A C atom (in C3H5O2; bonded to 2 O and C) of reacted EtCOOH (split into C3H5O2 (on Zr) and H (on O)) on clean m-ZrO2(-111) (coverage 0.75 per nm²) was studied in r²SCAN ΔSCF on r²SCAN+rVV10 geometries (remark: its lab check passed, but had no case like this; other products may be lower; less sure, as electrons probably drifted into a level that the hole pulls down), where its core-level C 1s binding energy (from the vacuum level of the adsorbate-free surface, calibrated to one measured line) equals 293.65 eV.

A C atom (bonded to 3 H, and to Si of the surface) of intact adsorbed GaMe3 on clean β-Si3N4(10-10) surface (coverage 0.76 per nm²) was studied in PBEsol ΔSCF on r²SCAN+rVV10 geometries (remark: its lab check passed, but had no case like this; partly dissociated, with a bond stretched by over 18%; at best metastable, as a reacted form is lower; less sure, as electrons probably drifted into a level that the hole pulls down), where its core-level C 1s binding energy (from the vacuum level of the adsorbate-free surface, calibrated to one measured line) equals 291.53 eV.

Within HSE06 ΔSCF on r²SCAN+rVV10 geometries, a C atom (in a molecule with no bond to the surface; bonded to 3 H and N; one of 4 alike) of intact adsorbed Mo(NtBu)2(NMe2)2 on low-cristobalite SiO2 (101) facet carrying trimethylsilyloxy groups at 2.4/nm² and OH at 2.4/nm² (coverage 0.61 per nm²) (remark: its lab check passed, but had no case like this; one of several forms of this termination) is found to have a core-level C 1s binding energy (from the vacuum level of the adsorbate-free surface, calibrated to one measured line) of 289.93 eV.

Within PBEsol ΔSCF on r²SCAN+rVV10 geometries, a C atom (in CO2; bonded to 2 O, and to N of the surface) of reacted CO2 (turned into CH2NO2 (with NH2 from the slab, on Al)) on AlN(0001), with NH2 on three in four of the top Al atoms and NH3 on the rest (coverage 1.00 per nm²) (remark: its lab check passed, but had no case like this; the slab has an unscreened polarization field; the slab's own field lowers the top's lines by roughly 0.55 eV against the substrate's; other products may be lower; less sure, as electrons probably drifted into a level that the hole pulls down) is found to have a core-level C 1s binding energy (from the vacuum level of the adsorbate-free surface, calibrated to one measured line) of 293.26 eV.

Within r²SCAN ΔSCF on r²SCAN+rVV10 geometries, a C atom (bonded to O and 2 C; one of 2 alike) of intact adsorbed Ru(acac)3 on clean Mo(110) (coverage 0.65 per nm²) (remark: its lab check passed, but had no case like this; partly dissociated, with a bond stretched by over 18%; at best metastable, as a reacted form is lower; a charge-transfer final state, so the main line may lie higher) is found to have a core-level C 1s binding energy (from the Fermi level, calibrated to one measured line) of 286.00 eV.

Within PBEsol ΔSCF on r²SCAN+rVV10 geometries, a C atom (in C11H19O2; bonded to H and 2 C) of reacted 2,2,6,6-tetramethyl-3,5-heptanedione (enol) (split into C11H19O2 (on Hf) and H (on O)) on hydroxylated monoclinic HfO2(-111), with 2.3 terminal OH and 2.3 bridging OH per nm² (coverage 0.57 per nm²) (remark: its lab check passed, but had no case like this; other products may be lower) is found to have a core-level C 1s binding energy (from the vacuum level of the adsorbate-free surface, calibrated to one measured line) of 289.36 eV.

A C atom (in C4H12HfN2; bonded to 3 H and N; C-N 1.44 Å) of the adsorbed product of the step Hf(NMe2)3* → Hf(NMe2)2* + NMe2* (earlier: Hf(NMe2)4 dissociates at its bond to NMe2) on bare TiN(100) (coverage 0.86 per nm²) was studied in r²SCAN ΔSCF on r²SCAN+rVV10 geometries (remark: its lab check passed, but had no case like this; the program warned about the relaxation's electronic state; the product may have lower forms; the hole is probably overscreened in this small cell), where its core-level C 1s binding energy (from the Fermi level, calibrated to one measured line) equals 286.40 eV.

Within PBEsol ΔSCF on r²SCAN+rVV10 geometries, a C atom (in CH3Zn; bonded to 3 H and Zn) of reacted ZnMe2 (split into CH3ClZn (with Cl from the slab, with no bond to the surface) and CH3 (on Si)) on Cl-terminated Si(100)-(2×1) (one Cl per dimer atom) (coverage 0.85 per nm²) (remark: its lab check passed, but had no case like this; other products may be lower) is found to have a core-level C 1s binding energy (from the vacuum level of the adsorbate-free surface, calibrated to one measured line) of 289.25 eV.